Relaxed structures from a DFT study of Ta at the Σ9 (114)[1-10] symmetric tilt grain boundary in fcc Rh

They can include metastable forms and reference structures, such as a clean host or a free molecule. Learned potentials proposed many of the starting structures, and made any amorphous part.

A periodic cell (Rh215Ta), relaxed in r2SCAN with the first 32 atoms held:
216
Lattice="10.7498 0 0 5.3749 11.4019 0 0 0 24.5042" pbc="T T T"
Rh 3.359 2.843 0.064
Rh 6.047 2.843 0.064
Rh 8.734 2.843 0.064
Rh 11.422 2.843 0.064
Rh 6.047 10.683 0.658
Rh 8.734 10.683 0.658
Rh 11.422 10.683 0.658
Rh 14.109 10.683 0.658
Rh 3.359 6.33 1.08
Rh 6.047 6.33 1.08
Rh 8.734 6.33 1.08
Rh 11.422 6.33 1.08
Rh 2.016 1.375 1.727
Rh 4.703 1.375 1.727
Rh 7.39 1.375 1.727
Rh 10.078 1.375 1.727
Rh 3.359 7.076 22.777
Rh 6.047 7.076 22.777
Rh 8.734 7.076 22.777
Rh 11.422 7.076 22.777
Rh 2.016 0.629 23.424
Rh 4.703 0.629 23.424
Rh 7.39 0.629 23.424
Rh 10.078 0.629 23.424
Rh 4.703 4.982 23.847
Rh 7.39 4.982 23.847
Rh 10.078 4.982 23.847
Rh 12.766 4.982 23.847
Rh 4.703 8.544 24.44
Rh 7.39 8.544 24.44
Rh 10.078 8.544 24.44
Rh 12.766 8.544 24.44
Rh 2.015 4.119 2.225
Rh 4.702 4.121 2.226
Rh 7.39 4.122 2.216
Rh 10.077 4.121 2.227
Rh 6.046 8.623 2.24
Rh 8.733 8.623 2.24
Rh 11.421 8.623 2.239
Rh 14.108 8.622 2.24
Rh 6.047 11.06 3.196
Rh 8.734 11.06 3.196
Rh 11.42 11.061 3.193
Rh 14.111 11.061 3.193
Rh 4.702 6.619 3.372
Rh 7.391 6.621 3.37
Rh 10.08 6.62 3.372
Rh 12.766 6.619 3.374
Rh 3.36 2.263 3.848
Rh 6.048 2.268 3.841
Rh 8.733 2.268 3.841
Rh 11.421 2.263 3.848
Rh 4.704 9.165 4.443
Rh 7.39 9.163 4.449
Rh 10.077 9.166 4.443
Rh 12.765 9.165 4.444
Rh 6.047 4.722 4.644
Rh 8.733 4.722 4.644
Rh 3.359 4.722 4.653
Rh 11.421 4.722 4.654
Rh 2.016 0.375 5.33
Rh 4.715 0.372 5.309
Rh 7.391 0.375 5.325
Rh 10.067 0.373 5.309
Rh 6.047 7.224 5.621
Rh 8.735 7.224 5.621
Rh 11.424 7.226 5.625
Rh 14.107 7.226 5.625
Rh 2.016 2.845 6.131
Rh 4.704 2.845 6.133
Rh 7.391 2.848 6.131
Rh 10.078 2.846 6.132
Rh 6.05 9.879 6.633
Rh 8.732 9.878 6.632
Rh 11.421 9.876 6.629
Rh 14.11 9.877 6.629
Rh 4.713 5.337 6.909
Rh 7.391 5.319 6.918
Rh 10.069 5.336 6.909
Rh 12.765 5.317 6.925
Rh 0.674 0.971 7.607
Rh 3.359 0.971 7.607
Rh 6.047 0.973 7.598
Rh 8.736 0.973 7.598
Rh 4.707 7.939 7.812
Rh 7.391 7.914 7.802
Rh 10.076 7.939 7.812
Rh 12.766 7.933 7.814
Rh 3.358 3.425 8.407
Rh 6.045 3.431 8.404
Rh 8.736 3.431 8.404
Rh 11.423 3.425 8.408
Rh 7.391 10.493 8.892
Rh 10.081 10.476 8.882
Rh 12.766 10.487 8.888
Rh 15.451 10.476 8.881
Rh 3.363 6.037 9.049
Rh 11.418 6.037 9.049
Rh 6.046 6.033 9.051
Rh 8.735 6.033 9.05
Rh 4.648 1.571 10.043
Rh 7.392 1.574 10.045
Rh 10.135 1.572 10.044
Rh 6.048 8.473 10.017
Rh 8.736 8.473 10.017
Rh 11.421 8.475 10.021
Rh 14.113 8.475 10.021
Ta 2.017 1.583 10.056
Rh 4.701 4.32 10.525
Rh 7.391 4.307 10.516
Rh 10.081 4.32 10.525
Rh 12.766 4.315 10.501
Rh 6.04 10.767 11.178
Rh 8.742 10.767 11.178
Rh 11.421 10.76 11.187
Rh 14.11 10.759 11.187
Rh 3.361 6.404 11.592
Rh 6.052 6.408 11.587
Rh 8.729 6.408 11.587
Rh 11.42 6.404 11.593
Rh 3.357 2.881 12.207
Rh 6.047 2.873 12.205
Rh 8.733 2.873 12.205
Rh 11.423 2.881 12.207
Rh 4.694 8.52 12.341
Rh 7.39 8.547 12.322
Rh 10.087 8.52 12.341
Rh 12.765 8.543 12.326
Rh 2.015 0.721 12.887
Rh 4.705 0.729 12.911
Rh 7.39 0.729 12.906
Rh 10.076 0.729 12.911
Rh 4.712 5.093 13.349
Rh 7.391 5.088 13.346
Rh 10.07 5.094 13.349
Rh 12.766 5.072 13.334
Rh 6.046 10.041 13.965
Rh 8.735 10.041 13.964
Rh 11.421 10.035 13.975
Rh 14.109 10.035 13.975
Rh 2.016 2.778 14.502
Rh 4.709 2.785 14.507
Rh 7.391 2.785 14.501
Rh 10.073 2.785 14.507
Rh 6.049 7.291 14.495
Rh 8.734 7.291 14.496
Rh 11.423 7.284 14.492
Rh 14.11 7.284 14.492
Rh 7.391 0.345 15.45
Rh 2.016 0.341 15.467
Rh 4.703 0.344 15.451
Rh 10.078 0.345 15.451
Rh 3.358 4.783 15.633
Rh 6.049 4.786 15.637
Rh 8.733 4.786 15.637
Rh 11.424 4.782 15.633
Rh 4.705 9.142 16.097
Rh 7.392 9.141 16.088
Rh 10.079 9.142 16.097
Rh 12.766 9.141 16.094
Rh 3.359 2.239 16.701
Rh 6.048 2.239 16.704
Rh 8.734 2.239 16.704
Rh 11.422 2.238 16.701
Rh 4.701 6.681 16.908
Rh 7.39 6.683 16.91
Rh 10.078 6.681 16.908
Rh 12.764 6.681 16.904
Rh 6.044 11.026 17.584
Rh 8.736 11.025 17.584
Rh 11.422 11.027 17.581
Rh 14.108 11.027 17.581
Rh 2.016 4.18 17.884
Rh 4.703 4.181 17.884
Rh 7.391 4.181 17.887
Rh 10.078 4.181 17.884
Rh 6.047 8.554 18.379
Rh 8.734 8.554 18.379
Rh 11.422 8.555 18.381
Rh 14.109 8.555 18.38
Rh 2.015 1.524 18.883
Rh 4.703 1.524 18.884
Rh 7.39 1.527 18.881
Rh 10.076 1.524 18.884
Rh 3.36 6.083 19.18
Rh 6.047 6.083 19.182
Rh 8.735 6.083 19.181
Rh 11.422 6.083 19.18
Rh 7.391 10.427 19.855
Rh 10.078 10.427 19.854
Rh 12.766 10.428 19.855
Rh 15.454 10.427 19.854
Rh 3.359 3.465 20.064
Rh 6.046 3.465 20.065
Rh 8.735 3.465 20.065
Rh 11.421 3.465 20.064
Rh 4.702 7.97 20.661
Rh 7.389 7.969 20.662
Rh 10.077 7.97 20.661
Rh 12.764 7.97 20.66
Rh 0.671 0.92 21.133
Rh 3.359 0.92 21.134
Rh 6.046 0.919 21.134
Rh 8.734 0.919 21.134
Rh 4.702 5.362 21.309
Rh 7.39 5.361 21.309
Rh 10.078 5.362 21.309
Rh 12.765 5.362 21.308
Rh 2.015 2.924 22.266
Rh 4.702 2.924 22.266
Rh 7.39 2.923 22.266
Rh 10.077 2.924 22.266
Rh 6.046 9.823 22.282
Rh 8.733 9.823 22.282
Rh 11.421 9.822 22.283
Rh 14.108 9.822 22.283

A periodic cell (Rh215Ta), relaxed in r2SCAN with the first 32 atoms held:
216
Lattice="10.7498 0 0 5.3749 11.4019 0 0 0 24.5042" pbc="T T T"
Rh 3.359 2.843 0.064
Rh 6.047 2.843 0.064
Rh 8.734 2.843 0.064
Rh 11.422 2.843 0.064
Rh 6.047 10.683 0.658
Rh 8.734 10.683 0.658
Rh 11.422 10.683 0.658
Rh 14.109 10.683 0.658
Rh 3.359 6.33 1.08
Rh 6.047 6.33 1.08
Rh 8.734 6.33 1.08
Rh 11.422 6.33 1.08
Rh 2.016 1.375 1.727
Rh 4.703 1.375 1.727
Rh 7.39 1.375 1.727
Rh 10.078 1.375 1.727
Rh 3.359 7.076 22.777
Rh 6.047 7.076 22.777
Rh 8.734 7.076 22.777
Rh 11.422 7.076 22.777
Rh 2.016 0.629 23.424
Rh 4.703 0.629 23.424
Rh 7.39 0.629 23.424
Rh 10.078 0.629 23.424
Rh 4.703 4.982 23.847
Rh 7.39 4.982 23.847
Rh 10.078 4.982 23.847
Rh 12.766 4.982 23.847
Rh 4.703 8.544 24.44
Rh 7.39 8.544 24.44
Rh 10.078 8.544 24.44
Rh 12.766 8.544 24.44
Rh 2.014 4.121 2.222
Rh 4.703 4.118 2.222
Rh 7.388 4.118 2.222
Rh 10.076 4.121 2.221
Rh 6.046 8.623 2.246
Rh 8.732 8.623 2.238
Rh 11.42 8.622 2.238
Rh 14.109 8.623 2.238
Rh 6.047 11.062 3.198
Rh 8.735 11.061 3.199
Rh 11.422 11.06 3.199
Rh 14.109 11.061 3.199
Rh 4.703 6.617 3.372
Rh 7.391 6.617 3.372
Rh 10.079 6.62 3.372
Rh 12.765 6.62 3.372
Rh 3.36 2.26 3.842
Rh 6.047 2.26 3.845
Rh 8.734 2.26 3.842
Rh 11.422 2.263 3.839
Rh 4.702 9.163 4.44
Rh 7.391 9.163 4.44
Rh 10.079 9.161 4.44
Rh 12.764 9.161 4.44
Rh 3.36 4.718 4.641
Rh 6.046 4.72 4.646
Rh 8.732 4.718 4.641
Rh 11.421 4.722 4.643
Rh 2.015 0.374 5.332
Rh 4.703 0.369 5.334
Rh 7.391 0.369 5.334
Rh 10.08 0.374 5.332
Rh 6.047 7.218 5.625
Rh 8.734 7.221 5.623
Rh 11.421 7.222 5.631
Rh 14.109 7.22 5.623
Rh 2.014 2.842 6.118
Rh 4.703 2.84 6.126
Rh 7.39 2.84 6.127
Rh 10.079 2.842 6.118
Rh 6.047 9.867 6.626
Rh 8.722 9.861 6.608
Rh 11.422 9.871 6.631
Rh 14.121 9.861 6.608
Rh 4.705 5.315 6.917
Rh 7.389 5.315 6.917
Rh 10.075 5.316 6.908
Rh 12.768 5.316 6.908
Rh 0.673 0.97 7.614
Rh 3.36 0.97 7.609
Rh 6.048 0.963 7.608
Rh 8.735 0.97 7.609
Rh 4.701 7.929 7.811
Rh 7.393 7.929 7.811
Rh 10.084 7.933 7.816
Rh 12.76 7.933 7.816
Rh 3.354 3.445 8.38
Rh 6.047 3.416 8.413
Rh 8.739 3.444 8.38
Rh 11.422 3.424 8.393
Rh 7.395 10.47 8.879
Rh 10.081 10.484 8.899
Rh 12.763 10.483 8.899
Rh 15.448 10.47 8.879
Rh 3.358 6.029 9.042
Rh 6.046 6.026 9.048
Rh 8.735 6.029 9.042
Rh 11.421 5.992 9.03
Rh 2.017 1.566 10.034
Rh 10.078 1.565 10.034
Rh 6.047 8.468 10.014
Rh 8.741 8.465 10.013
Rh 11.422 8.48 10.031
Rh 14.103 8.465 10.013
Rh 4.698 1.566 10.064
Rh 7.396 1.566 10.065
Rh 4.703 4.305 10.515
Rh 7.391 4.305 10.515
Rh 10.078 4.306 10.513
Rh 12.765 4.306 10.513
Rh 14.114 10.749 11.184
Rh 6.047 10.754 11.18
Rh 8.729 10.75 11.184
Ta 11.421 10.792 11.207
Rh 3.361 6.397 11.571
Rh 6.047 6.405 11.584
Rh 8.732 6.397 11.571
Rh 11.421 6.399 11.58
Rh 3.356 2.879 12.206
Rh 6.046 2.861 12.204
Rh 8.736 2.88 12.206
Rh 11.421 2.874 12.2
Rh 4.703 8.534 12.329
Rh 7.389 8.534 12.328
Rh 10.077 8.53 12.332
Rh 12.765 8.53 12.332
Rh 2.004 0.733 12.901
Rh 4.658 0.737 12.923
Rh 7.434 0.736 12.922
Rh 10.088 0.733 12.901
Rh 4.703 5.094 13.343
Rh 7.39 5.094 13.343
Rh 10.077 5.095 13.344
Rh 12.767 5.095 13.344
Rh 6.046 10.039 13.969
Rh 8.735 10.038 13.972
Rh 14.107 10.038 13.971
Rh 11.421 10.068 13.951
Rh 2.017 2.796 14.499
Rh 4.71 2.808 14.512
Rh 7.384 2.808 14.512
Rh 10.076 2.796 14.5
Rh 6.048 7.298 14.484
Rh 8.734 7.289 14.512
Rh 11.423 7.309 14.48
Rh 14.111 7.289 14.515
Rh 2.015 0.353 15.446
Rh 10.078 0.353 15.446
Rh 4.705 0.354 15.46
Rh 7.388 0.354 15.46
Rh 3.358 4.794 15.636
Rh 6.047 4.811 15.643
Rh 8.735 4.794 15.636
Rh 11.422 4.795 15.633
Rh 4.704 9.149 16.094
Rh 7.392 9.149 16.094
Rh 10.077 9.145 16.095
Rh 12.768 9.145 16.095
Rh 3.358 2.245 16.7
Rh 6.047 2.246 16.704
Rh 8.736 2.245 16.7
Rh 11.421 2.244 16.7
Rh 4.702 6.689 16.913
Rh 7.39 6.689 16.913
Rh 10.078 6.689 16.911
Rh 12.763 6.689 16.911
Rh 6.046 11.034 17.577
Rh 8.733 11.03 17.58
Rh 11.421 11.029 17.587
Rh 14.109 11.03 17.58
Rh 2.015 4.186 17.884
Rh 4.702 4.186 17.885
Rh 7.392 4.186 17.885
Rh 10.079 4.186 17.884
Rh 6.047 8.563 18.381
Rh 8.733 8.56 18.383
Rh 11.421 8.56 18.382
Rh 14.11 8.56 18.383
Rh 2.015 1.529 18.882
Rh 4.702 1.529 18.883
Rh 7.391 1.529 18.883
Rh 10.077 1.529 18.882
Rh 3.359 6.087 19.183
Rh 6.047 6.088 19.181
Rh 8.735 6.087 19.183
Rh 11.422 6.088 19.182
Rh 7.39 10.433 19.854
Rh 10.078 10.432 19.857
Rh 12.766 10.432 19.856
Rh 15.454 10.432 19.854
Rh 3.358 3.468 20.064
Rh 6.046 3.469 20.064
Rh 8.734 3.468 20.064
Rh 11.421 3.469 20.064
Rh 4.701 7.973 20.661
Rh 7.39 7.974 20.661
Rh 10.077 7.973 20.663
Rh 12.764 7.973 20.663
Rh 0.671 0.923 21.134
Rh 3.358 0.923 21.134
Rh 6.046 0.924 21.133
Rh 8.734 0.923 21.134
Rh 4.702 5.364 21.309
Rh 7.391 5.364 21.309
Rh 10.078 5.363 21.31
Rh 12.765 5.364 21.31
Rh 2.015 2.925 22.266
Rh 4.702 2.925 22.266
Rh 7.39 2.925 22.266
Rh 10.078 2.925 22.267
Rh 6.046 9.823 22.283
Rh 8.733 9.825 22.28
Rh 11.42 9.825 22.284
Rh 14.108 9.826 22.281

A periodic cell (Rh215Ta), relaxed in r2SCAN with the first 32 atoms held:
216
Lattice="10.7498 0 0 5.3749 11.4019 0 0 0 24.5042" pbc="T T T"
Rh 3.359 2.843 0.064
Rh 6.047 2.843 0.064
Rh 8.734 2.843 0.064
Rh 11.422 2.843 0.064
Rh 6.047 10.683 0.658
Rh 8.734 10.683 0.658
Rh 11.422 10.683 0.658
Rh 14.109 10.683 0.658
Rh 3.359 6.33 1.08
Rh 6.047 6.33 1.08
Rh 8.734 6.33 1.08
Rh 11.422 6.33 1.08
Rh 2.016 1.375 1.727
Rh 4.703 1.375 1.727
Rh 7.39 1.375 1.727
Rh 10.078 1.375 1.727
Rh 3.359 7.076 22.777
Rh 6.047 7.076 22.777
Rh 8.734 7.076 22.777
Rh 11.422 7.076 22.777
Rh 2.016 0.629 23.424
Rh 4.703 0.629 23.424
Rh 7.39 0.629 23.424
Rh 10.078 0.629 23.424
Rh 4.703 4.982 23.847
Rh 7.39 4.982 23.847
Rh 10.078 4.982 23.847
Rh 12.766 4.982 23.847
Rh 4.703 8.544 24.44
Rh 7.39 8.544 24.44
Rh 10.078 8.544 24.44
Rh 12.766 8.544 24.44
Rh 2.014 4.126 2.22
Rh 4.703 4.124 2.219
Rh 7.389 4.121 2.224
Rh 10.076 4.124 2.219
Rh 6.046 8.626 2.237
Rh 8.733 8.626 2.237
Rh 11.422 8.625 2.237
Rh 14.106 8.626 2.238
Rh 6.048 11.064 3.199
Rh 8.734 11.064 3.198
Rh 11.423 11.062 3.202
Rh 14.108 11.062 3.202
Rh 4.701 6.622 3.372
Rh 7.391 6.622 3.372
Rh 10.08 6.622 3.371
Rh 12.766 6.621 3.379
Rh 3.357 2.266 3.837
Rh 6.047 2.267 3.846
Rh 8.734 2.267 3.846
Rh 11.424 2.266 3.837
Rh 4.715 9.156 4.423
Rh 7.39 9.165 4.444
Rh 10.065 9.157 4.423
Rh 12.765 9.165 4.447
Rh 3.36 4.726 4.646
Rh 6.048 4.729 4.647
Rh 8.732 4.729 4.647
Rh 11.419 4.726 4.646
Rh 2.016 0.378 5.333
Rh 4.706 0.384 5.331
Rh 7.391 0.38 5.335
Rh 10.076 0.384 5.331
Rh 6.046 7.228 5.629
Rh 8.735 7.228 5.628
Rh 11.423 7.229 5.63
Rh 14.108 7.229 5.63
Rh 2.016 2.844 6.12
Rh 4.692 2.873 6.098
Rh 7.39 2.852 6.129
Rh 10.088 2.873 6.098
Rh 6.044 9.882 6.626
Rh 8.737 9.882 6.626
Rh 11.428 9.884 6.629
Rh 14.103 9.884 6.629
Rh 4.703 5.327 6.924
Rh 7.39 5.322 6.926
Rh 10.078 5.327 6.924
Rh 12.765 5.302 6.916
Rh 0.669 0.973 7.599
Rh 3.364 0.973 7.599
Rh 6.052 0.977 7.621
Rh 8.732 0.978 7.62
Rh 4.699 7.941 7.809
Rh 7.391 7.947 7.812
Rh 10.082 7.942 7.809
Rh 12.766 7.939 7.818
Rh 3.365 3.424 8.402
Rh 6.048 3.441 8.407
Rh 8.733 3.441 8.408
Rh 11.416 3.424 8.402
Rh 7.39 10.478 8.886
Rh 10.081 10.476 8.888
Ta 12.766 10.49 8.923
Rh 15.449 10.477 8.888
Rh 3.355 6.027 9.049
Rh 11.425 6.027 9.049
Rh 6.043 6.047 9.055
Rh 8.738 6.047 9.054
Rh 2.017 1.563 10.02
Rh 4.703 1.58 10.026
Rh 7.391 1.564 10.031
Rh 10.08 1.58 10.025
Rh 6.053 8.478 10.019
Rh 8.73 8.478 10.019
Rh 11.398 8.456 10.013
Rh 14.135 8.456 10.012
Rh 4.707 4.321 10.523
Rh 10.075 4.321 10.523
Rh 12.765 4.311 10.517
Rh 7.391 4.35 10.535
Rh 11.412 10.733 11.211
Rh 14.118 10.732 11.211
Rh 6.048 10.769 11.186
Rh 8.733 10.769 11.186
Rh 3.353 6.392 11.601
Rh 6.043 6.416 11.598
Rh 8.737 6.415 11.598
Rh 11.427 6.392 11.601
Rh 3.359 2.863 12.191
Rh 6.051 2.855 12.187
Rh 8.728 2.855 12.187
Rh 11.42 2.863 12.192
Rh 4.696 8.54 12.33
Rh 10.083 8.54 12.33
Rh 12.764 8.541 12.32
Rh 7.39 8.552 12.323
Rh 2.015 0.727 12.914
Rh 4.697 0.734 12.917
Rh 7.39 0.716 12.917
Rh 10.082 0.735 12.917
Rh 4.704 5.074 13.34
Rh 7.39 5.071 13.335
Rh 10.076 5.074 13.34
Rh 12.765 5.074 13.357
Rh 6.045 10.031 13.976
Rh 8.734 10.031 13.976
Rh 11.422 10.024 13.983
Rh 14.107 10.025 13.983
Rh 2.015 2.779 14.497
Rh 4.703 2.783 14.499
Rh 7.39 2.78 14.495
Rh 10.078 2.783 14.499
Rh 6.049 7.281 14.484
Rh 8.733 7.281 14.484
Rh 11.422 7.282 14.487
Rh 14.11 7.281 14.487
Rh 2.015 0.339 15.452
Rh 4.704 0.341 15.453
Rh 7.39 0.339 15.454
Rh 10.077 0.341 15.453
Rh 3.359 4.782 15.634
Rh 6.047 4.78 15.631
Rh 8.734 4.78 15.631
Rh 11.422 4.782 15.634
Rh 4.705 9.137 16.097
Rh 7.391 9.136 16.097
Rh 10.077 9.137 16.097
Rh 12.766 9.134 16.108
Rh 3.36 2.237 16.699
Rh 6.047 2.237 16.7
Rh 8.733 2.237 16.7
Rh 11.421 2.237 16.699
Rh 4.703 6.678 16.907
Rh 7.389 6.678 16.907
Rh 10.076 6.678 16.907
Rh 12.764 6.678 16.91
Rh 6.046 11.024 17.581
Rh 8.733 11.023 17.581
Rh 11.42 11.024 17.582
Rh 14.109 11.024 17.582
Rh 2.016 4.177 17.883
Rh 4.704 4.178 17.883
Rh 7.391 4.179 17.883
Rh 10.077 4.178 17.883
Rh 6.047 8.553 18.38
Rh 8.733 8.552 18.381
Rh 11.421 8.552 18.381
Rh 14.109 8.552 18.381
Rh 2.015 1.523 18.88
Rh 4.702 1.523 18.881
Rh 7.39 1.523 18.881
Rh 10.077 1.523 18.881
Rh 3.36 6.08 19.18
Rh 6.047 6.08 19.18
Rh 8.734 6.08 19.18
Rh 11.421 6.08 19.18
Rh 7.391 10.427 19.855
Rh 10.078 10.426 19.856
Rh 12.766 10.426 19.856
Rh 15.453 10.426 19.856
Rh 3.359 3.465 20.063
Rh 6.047 3.463 20.064
Rh 8.733 3.463 20.064
Rh 11.421 3.464 20.063
Rh 4.701 7.968 20.662
Rh 7.389 7.969 20.663
Rh 10.076 7.968 20.661
Rh 12.764 7.969 20.662
Rh 0.671 0.92 21.132
Rh 3.358 0.92 21.132
Rh 6.046 0.919 21.132
Rh 8.733 0.919 21.132
Rh 4.703 5.361 21.309
Rh 7.39 5.361 21.309
Rh 10.077 5.361 21.309
Rh 12.765 5.361 21.308
Rh 2.015 2.923 22.266
Rh 4.702 2.923 22.266
Rh 7.39 2.923 22.266
Rh 10.077 2.923 22.266
Rh 6.045 9.823 22.282
Rh 8.734 9.824 22.282
Rh 11.42 9.823 22.283
Rh 14.108 9.823 22.282

A periodic cell (Rh215Ta), relaxed in r2SCAN with the first 32 atoms held:
216
Lattice="10.7498 0 0 5.3749 11.4019 0 0 0 24.5042" pbc="T T T"
Rh 3.359 2.843 0.064
Rh 6.047 2.843 0.064
Rh 8.734 2.843 0.064
Rh 11.422 2.843 0.064
Rh 6.047 10.683 0.658
Rh 8.734 10.683 0.658
Rh 11.422 10.683 0.658
Rh 14.109 10.683 0.658
Rh 3.359 6.33 1.08
Rh 6.047 6.33 1.08
Rh 8.734 6.33 1.08
Rh 11.422 6.33 1.08
Rh 2.016 1.375 1.727
Rh 4.703 1.375 1.727
Rh 7.39 1.375 1.727
Rh 10.078 1.375 1.727
Rh 3.359 7.076 22.777
Rh 6.047 7.076 22.777
Rh 8.734 7.076 22.777
Rh 11.422 7.076 22.777
Rh 2.016 0.629 23.424
Rh 4.703 0.629 23.424
Rh 7.39 0.629 23.424
Rh 10.078 0.629 23.424
Rh 4.703 4.982 23.847
Rh 7.39 4.982 23.847
Rh 10.078 4.982 23.847
Rh 12.766 4.982 23.847
Rh 4.703 8.544 24.44
Rh 7.39 8.544 24.44
Rh 10.078 8.544 24.44
Rh 12.766 8.544 24.44
Rh 2.014 4.123 2.224
Rh 4.702 4.123 2.222
Rh 7.39 4.122 2.223
Rh 10.078 4.124 2.223
Rh 6.046 8.625 2.24
Rh 8.733 8.625 2.239
Rh 11.42 8.625 2.24
Rh 14.108 8.625 2.239
Rh 6.047 11.062 3.197
Rh 8.733 11.062 3.197
Rh 11.422 11.063 3.199
Rh 14.111 11.062 3.196
Rh 4.703 6.623 3.372
Rh 7.391 6.623 3.372
Rh 10.078 6.623 3.373
Rh 12.765 6.622 3.373
Rh 3.359 2.269 3.841
Rh 6.047 2.27 3.84
Rh 8.734 2.269 3.84
Rh 11.422 2.269 3.842
Rh 4.703 9.168 4.443
Rh 7.39 9.167 4.444
Rh 10.078 9.166 4.443
Rh 12.765 9.165 4.442
Rh 3.358 4.726 4.649
Rh 6.046 4.727 4.645
Rh 8.734 4.726 4.649
Rh 11.421 4.727 4.653
Rh 2.014 0.381 5.324
Rh 4.705 0.38 5.322
Rh 7.389 0.38 5.322
Rh 10.08 0.381 5.324
Rh 6.047 7.225 5.623
Rh 8.735 7.225 5.624
Rh 11.422 7.225 5.626
Rh 14.109 7.225 5.624
Rh 2.016 2.851 6.127
Rh 4.704 2.854 6.121
Rh 7.389 2.854 6.121
Rh 10.078 2.851 6.127
Rh 6.047 9.877 6.632
Rh 8.732 9.882 6.623
Rh 11.421 9.883 6.625
Rh 14.111 9.882 6.623
Rh 4.705 5.322 6.92
Rh 7.387 5.322 6.92
Rh 10.075 5.323 6.927
Rh 12.768 5.323 6.927
Rh 0.673 0.981 7.607
Rh 3.365 0.976 7.574
Rh 6.047 0.98 7.595
Rh 8.73 0.976 7.575
Rh 4.703 7.941 7.805
Rh 7.391 7.941 7.805
Rh 10.079 7.944 7.807
Rh 12.765 7.944 7.807
Rh 3.362 3.432 8.406
Rh 6.047 3.434 8.412
Rh 8.732 3.432 8.406
Rh 11.422 3.439 8.404
Rh 7.391 10.493 8.881
Rh 10.076 10.492 8.877
Rh 12.767 10.491 8.876
Rh 15.452 10.493 8.881
Rh 11.422 6.047 9.048
Rh 3.376 6.063 9.04
Rh 8.717 6.063 9.04
Rh 6.047 6.041 9.053
Rh 4.704 1.582 10.026
Rh 7.391 1.582 10.026
Rh 6.048 8.48 10.01
Rh 8.736 8.486 10.011
Rh 11.423 8.49 10.008
Rh 14.11 8.486 10.012
Rh 2.023 1.579 10.058
Rh 10.072 1.579 10.057
Rh 4.696 4.324 10.526
Rh 7.399 4.324 10.526
Rh 10.08 4.322 10.522
Rh 12.764 4.322 10.521
Rh 6.047 10.762 11.171
Rh 8.74 10.769 11.181
Rh 11.422 10.787 11.173
Rh 14.104 10.769 11.181
Rh 3.363 6.423 11.588
Rh 6.047 6.417 11.592
Rh 8.73 6.423 11.588
Rh 11.421 6.428 11.576
Ta 11.421 2.845 12.163
Rh 3.372 2.859 12.2
Rh 6.047 2.859 12.191
Rh 8.721 2.858 12.2
Rh 4.701 8.559 12.319
Rh 7.391 8.558 12.319
Rh 10.077 8.555 12.315
Rh 12.765 8.556 12.315
Rh 2.007 0.715 12.906
Rh 4.697 0.717 12.916
Rh 7.395 0.717 12.917
Rh 10.086 0.714 12.905
Rh 4.701 5.073 13.332
Rh 7.393 5.073 13.332
Rh 10.086 5.064 13.311
Rh 12.758 5.064 13.312
Rh 6.046 10.023 13.978
Rh 8.754 9.997 14.005
Rh 11.421 10.021 13.984
Rh 14.089 9.997 14.006
Rh 11.422 7.261 14.447
Rh 2.003 2.788 14.499
Rh 4.697 2.779 14.5
Rh 7.397 2.779 14.5
Rh 10.091 2.788 14.499
Rh 6.048 7.272 14.462
Rh 8.723 7.312 14.523
Rh 14.122 7.312 14.523
Rh 2.018 0.341 15.446
Rh 4.702 0.34 15.449
Rh 7.392 0.34 15.45
Rh 10.075 0.341 15.446
Rh 3.356 4.784 15.617
Rh 6.047 4.779 15.62
Rh 8.738 4.783 15.617
Rh 11.422 4.788 15.621
Rh 4.706 9.139 16.106
Rh 7.389 9.139 16.106
Rh 10.082 9.133 16.11
Rh 12.763 9.133 16.11
Rh 3.375 2.221 16.724
Rh 6.047 2.234 16.7
Rh 8.719 2.221 16.724
Rh 11.422 2.236 16.698
Rh 4.704 6.677 16.906
Rh 7.388 6.677 16.906
Rh 10.075 6.674 16.907
Rh 12.766 6.674 16.906
Rh 6.046 11.023 17.576
Rh 8.732 11.022 17.584
Rh 11.421 11.022 17.582
Rh 14.111 11.022 17.584
Rh 2.017 4.176 17.874
Rh 4.704 4.182 17.875
Rh 7.39 4.181 17.875
Rh 10.077 4.176 17.874
Rh 11.422 8.549 18.38
Rh 14.108 8.55 18.386
Rh 6.047 8.553 18.384
Rh 8.735 8.55 18.387
Rh 2.013 1.52 18.884
Rh 4.7 1.521 18.885
Rh 7.392 1.521 18.885
Rh 10.079 1.52 18.884
Rh 3.36 6.077 19.179
Rh 6.047 6.081 19.179
Rh 8.734 6.077 19.179
Rh 11.422 6.077 19.179
Rh 7.39 10.425 19.856
Rh 10.079 10.423 19.858
Rh 12.766 10.423 19.858
Rh 15.454 10.425 19.857
Rh 3.359 3.466 20.061
Rh 6.046 3.465 20.061
Rh 8.734 3.466 20.061
Rh 11.421 3.463 20.06
Rh 4.702 7.968 20.664
Rh 7.389 7.968 20.664
Rh 10.077 7.966 20.662
Rh 12.764 7.966 20.663
Rh 0.671 0.919 21.134
Rh 3.359 0.918 21.136
Rh 6.046 0.921 21.125
Rh 8.733 0.918 21.135
Rh 4.703 5.36 21.309
Rh 7.39 5.36 21.309
Rh 10.078 5.36 21.308
Rh 12.764 5.36 21.308
Rh 2.016 2.923 22.265
Rh 4.703 2.923 22.265
Rh 7.39 2.923 22.265
Rh 10.077 2.923 22.265
Rh 6.046 9.824 22.282
Rh 8.734 9.82 22.284
Rh 11.421 9.825 22.28
Rh 14.108 9.82 22.282
